Calculated properties

At the HSE06 ΔSCF on r2SCAN+rVV10 geometries level, a Mn atom (in HMnO; bonded to O, and to 2 O of the surface) of the adsorbed product of the step O-Mn(EtCp)* + H2O → O-Mn(OH)* + EtCpH (earlier: Mn(EtCp)2 binds at O-H and loses EtCp as EtCpH) on hydroxylated α-cristobalite SiO2(101) (single silanols, 4.9 OH/nm²) (coverage 0.61 per nm²) (remark: its lab check passed, but had no case like this; its calibration, in a metal, may not carry over; the product may have lower forms; less sure, as electrons probably drifted into a level that the hole pulls down; about the mean of a spin-split line; less sure for a transition metal in a compound) shows a binding energy E_b of the manganese 2p3/2 level with respect to the vacuum level of the surface without adsorbates (calibrated to one measured line) of 648.33 eV.